With HSE06, we obtain for Sb substituting for Se in VSe2 (P-3m1) (under +1.5% of biaxial strain in the (0001) plane, 1 in 16) a max. atomic spin moment ms of 1.602 μB.
With PBE, we obtain for a neutral niobium antisite on the lithium site in NaLiNb2O6 (R3) (40 atoms per supercell) (remark: doubtful) a max. atomic spin moment ms of 0.968 μB.